{"formula": "zinc-blende SiGe", "sg": "F-43m", "case": "interstitial H next to interstitial O, an ordered alloy, net spin 1 μB at charge 0 and 0 μB at charge -1", "xc": "HSE06", "remark": "one charge is never the lowest (negative U); the carrier changes its orbital on the way; from an extrapolated curve; such barriers missed their lab check, and real ones can be far lower", "classical activation energy for hole capture at charge -1, from the CC diagram [eV]": 0.01}
{"formula": "β-Ga2O3", "sg": "C2/m", "case": "Sr on Ga's site, on the Ga site with 6 O neighbours at a mean 2.00 Å, net spin 1 μB at charge 0 and 0 μB at charge -1", "xc": "DD-r2SCAN", "remark": "the same atoms are lower as another defect; the host also self-traps holes; from an extrapolated curve; such barriers missed their lab check, and real ones can be far lower", "classical activation energy for hole capture at charge -1, from the CC diagram [eV]": 0.06}
{"formula": "4H-SiC", "sg": "P6_3mc, hexagonal", "case": "Si antisite on the C site complexed with a vacant C site (Si_C–Va_C), on the quasi-cubic site of C and the quasi-cubic site of C, net spin 1 μB at charge -1 and 0 μB at charge -2", "xc": "DD-r2SCAN", "remark": "the same atoms are lower as another defect; it has rearranged away from the named sites; the carrier changes its orbital on the way; one vibration describes it poorly; from an extrapolated curve; such barriers missed their lab check, and real ones can be far lower", "classical activation energy for hole capture at charge -2, from the CC diagram [eV]": 1.69}
{"formula": "anatase TiO2", "sg": "I41/amd", "case": "Al on Ti's site, net spin 2 μB at charge +1 and 1 μB at charge 0", "xc": "DD-r2SCAN", "remark": "the same atoms are lower as another defect; from an extrapolated curve; such barriers missed their lab check, and real ones can be far lower", "electron capture barrier Eb (classical, CCD, initial charge state q = +1) [eV]": 0.56, "Eb (Marcus), electron capture, q = +1 [eV]": 0.71}
{"formula": "HfO2", "sg": "Pca21", "case": "Mg on Hf's site, net spin 1 μB at charge +1 and 0 μB at charge 0, in a metastable form at charge 0", "xc": "HISS", "remark": "the same atoms are lower as another defect; such barriers missed their lab check, and real ones can be far lower", "classical activation energy for hole capture at charge 0, from the CC diagram [eV]": 0.00, "Marcus activation energy for hole capture by the defect in charge state 0 [eV]": 0.00}
{"formula": "wurtzite AlN", "sg": "P6_3mc, hexagonal", "case": "Pt at the Al position (Pt_Al), net spin 2 μB at charge -1 and 1 μB at charge -2", "xc": "DD-r2SCAN", "remark": "from an extrapolated curve; such barriers missed their lab check, and real ones can be far lower", "electron capture barrier Eb (classical, CCD, initial charge state q = -1) [eV]": 2.48}
{"formula": "c-In2O3", "case": "C at the O position (C_O), net spin 1 μB at charge +3 and 0 μB at charge +2", "xc": "HSE06", "remark": "it has rearranged away from the named sites; a lower state was found; one charge is never the lowest (negative U); from an extrapolated curve; such barriers missed their lab check, and real ones can be far lower", "electron capture barrier Eb (classical, CCD, initial charge state q = +3) [eV]": 0.01, "Eb (Marcus), electron capture, q = +3 [eV]": 0.01}
{"formula": "monoclinic ZnGaInO4", "sg": "P2/m, monoclinic", "case": "Li at the Zn position complexed with N at the O position (Li_Zn–N_O), with its cations ordered, on the O site with 2 Ga + 2 Zn neighbours at a mean 2.03 Å, net spin 2 μB at charge +2 and 1 μB at charge +1, in a metastable form at charge +2", "xc": "HISS", "remark": "one charge is never the lowest (negative U); such barriers missed their lab check, and real ones can be far lower", "electron capture barrier Eb (classical, CCD, initial charge state q = +2) [eV]": 0.14, "Eb (Marcus), electron capture, q = +2 [eV]": 0.14, "classical activation energy for hole capture at charge +1, from the CC diagram [eV]": 0.00, "Marcus activation energy for hole capture by the defect in charge state +1 [eV]": 0.01}
{"formula": "diamond cubic Si", "case": "Au substitutional complexed with a S substitutional (Au_Si–S_Si), net spin 1 μB at charge 0 and 0 μB at charge -1", "xc": "HISS", "remark": "from an extrapolated curve; such barriers missed their lab check, and real ones can be far lower", "classical activation energy for hole capture at charge -1, from the CC diagram [eV]": 1.63}
{"formula": "hexagonal GaN", "case": "As at the N position complexed with a vacant N site (As_N–Va_N), net spin 0 μB at charge +3 and 1 μB at charge +2, in a metastable form at charge +2", "xc": "r2SCAN", "remark": "one charge is never the lowest (negative U); one charge would lose its carrier to a band; such barriers missed their lab check, and real ones can be far lower", "electron capture barrier Eb (classical, CCD, initial charge state q = +3) [eV]": 0.81, "Eb (Marcus), electron capture, q = +3 [eV]": 0.87, "classical activation energy for hole capture at charge +2, from the CC diagram [eV]": 0.23, "Marcus activation energy for hole capture by the defect in charge state +2 [eV]": 0.22}
{"formula": "CuAu-I ordered In0.5Ga0.5As", "case": "Ru at the Ga position (Ru_Ga), net spin 0 μB at charge +1 and 1 μB at charge 0", "xc": "HISS", "remark": "from an extrapolated curve; such barriers missed their lab check, and real ones can be far lower", "electron capture barrier Eb (classical, CCD, initial charge state q = +1) [eV]": 0.09}
{"formula": "rutile GeO2", "sg": "P4_2/mnm, tetragonal", "case": "Zn at the Ge position (Zn_Ge), net spin 2 μB at charge 0 and 1 μB at charge -1, in a metastable form at charge 0", "xc": "HISS", "remark": "a lower electronic state was found; a real capture probably passes through an excited state; the carrier changes its orbital on the way; from an extrapolated curve; such barriers missed their lab check, and real ones can be far lower", "electron capture barrier Eb (classical, CCD, initial charge state q = 0) [eV]": 0.79, "classical activation energy for hole capture at charge -1, from the CC diagram [eV]": 0.04}
{"formula": "β-Si3N4", "sg": "P63/m", "case": "C on N's site next to interstitial H, on the N site with 3 Si neighbours at a mean 1.74 Å, net spin 1 μB at charge -1 and 0 μB at charge -2, in a metastable form at charge -1", "xc": "HSE06", "remark": "one charge is never the lowest (negative U); the pair isn't bound at some charges; one vibration describes it poorly; such barriers missed their lab check, and real ones can be far lower", "electron capture barrier Eb (classical, CCD, initial charge state q = -1) [eV]": 0.14}
{"formula": "quartz (SiO2)", "sg": "P3_221, trigonal", "case": "F at the O position complexed with interstitial H (F_O–H_i), net spin 0 μB at charge +2 and 1 μB at charge +1, in a metastable form at charge +1", "xc": "HISS", "remark": "one charge is never the lowest (negative U); the pair isn't bound at some charges; the carrier changes its orbital on the way; one vibration describes it poorly; such barriers missed their lab check, and real ones can be far lower", "classical activation energy for hole capture at charge +1, from the CC diagram [eV]": 2.31}
{"formula": "zinc-blende GaP", "sg": "F-43m", "case": "Ag on Ga's site, net spin 2 μB at charge 0 and 1 μB at charge -1", "xc": "r2SCAN", "remark": "the spin is unsure; from an extrapolated curve; such barriers missed their lab check, and real ones can be far lower", "classical activation energy for hole capture at charge -1, from the CC diagram [eV]": 0.19}
{"formula": "wurtzite ZnO", "sg": "P63mc", "case": "Ru on Zn's site, net spin 5 μB at charge +1 and 4 μB at charge 0", "xc": "HSE06", "remark": "such barriers missed their lab check, and real ones can be far lower", "electron capture barrier Eb (classical, CCD, initial charge state q = +1) [eV]": 0.08, "Eb (Marcus), electron capture, q = +1 [eV]": 0.08, "classical activation energy for hole capture at charge 0, from the CC diagram [eV]": 0.59, "Marcus activation energy for hole capture by the defect in charge state 0 [eV]": 0.58}
{"formula": "ordered Hf0.5Zr0.5O2", "sg": "Pc, monoclinic", "case": "W at the Hf position complexed with interstitial H (W_Hf–H_i), net spin 2 μB at charge +1 and 1 μB at charge 0, in a metastable form at charge +1", "xc": "DD-r2SCAN", "remark": "a lower electronic state was found; one vibration describes it poorly; the host also self-traps holes; such barriers missed their lab check, and real ones can be far lower", "classical activation energy for hole capture at charge 0, from the CC diagram [eV]": 0.30}
{"formula": "alpha-Al2O3", "sg": "R-3c, rhombohedral", "case": "Pt at the Al position (Pt_Al), net spin 0 μB at charge +1 and 1 μB at charge 0", "xc": "HSE06", "remark": "from an extrapolated curve; such barriers missed their lab check, and real ones can be far lower", "electron capture barrier Eb (classical, CCD, initial charge state q = +1) [eV]": 0.91}
{"formula": "monoclinic ZrO2", "case": "Ag at the Zr position (Ag_Zr), net spin 1 μB at charge +2 and 0 μB at charge +1, in a metastable form at charge +1", "xc": "HISS", "remark": "the same atoms are lower as another defect; the host also self-traps holes; such barriers missed their lab check, and real ones can be far lower", "classical activation energy for hole capture at charge +1, from the CC diagram [eV]": 0.04, "Marcus activation energy for hole capture by the defect in charge state +1 [eV]": 0.04}
{"formula": "hafnon (HfSiO4)", "case": "Fe at the Hf position (Fe_Hf), net spin 5 μB at charge -1 and 4 μB at charge -2", "xc": "HISS", "remark": "such barriers missed their lab check, and real ones can be far lower", "electron capture barrier Eb (classical, CCD, initial charge state q = -1) [eV]": 2.27, "Eb (Marcus), electron capture, q = -1 [eV]": 2.11}
{"formula": "Ge-I", "case": "B–vacancy pair (B_Ge–Va_Ge), net spin 1 μB at charge -2 and 0 μB at charge -3", "xc": "HSE06", "remark": "the pair isn't bound at some charges; less sure for a partly filled level; depends on the cell's size; such barriers missed their lab check, and real ones can be far lower", "electron capture barrier Eb (classical, CCD, initial charge state q = -2) [eV]": 0.04, "Eb (Marcus), electron capture, q = -2 [eV]": 0.07, "Marcus activation energy for hole capture by the defect in charge state -3 [eV]": 1.31}
{"formula": "cubic GaAs", "case": "N at the As position complexed with interstitial H (N_As–H_i), net spin 1 μB at charge 0 and 0 μB at charge -1, in a metastable form at charge 0", "xc": "HSE06", "remark": "one vibration describes it poorly; such barriers missed their lab check, and real ones can be far lower", "electron capture barrier Eb (classical, CCD, initial charge state q = 0) [eV]": 0.13}
{"formula": "2H-WS2", "sg": "P6_3/mmc, hexagonal", "case": "interstitial H (H_i), net spin 0 μB at charge +1 and 1 μB at charge 0, in a metastable form at charge +1", "xc": "DD-r2SCAN", "remark": "one vibration describes it poorly; such barriers missed their lab check, and real ones can be far lower", "classical activation energy for hole capture at charge 0, from the CC diagram [eV]": 0.22}
{"formula": "cubic Sc2O3", "sg": "Ia-3, cubic", "case": "vacant Sc site (Va_Sc), on the Sc site with 6 O neighbours at a mean 2.12 Å, net spin 0 μB at charge +1 and 1 μB at charge 0", "xc": "HSE06", "remark": "the spin is unsure; may be a broken-symmetry spin state; such barriers missed their lab check, and real ones can be far lower", "classical activation energy for hole capture at charge 0, from the CC diagram [eV]": 0.00, "Marcus activation energy for hole capture by the defect in charge state 0 [eV]": 0.01}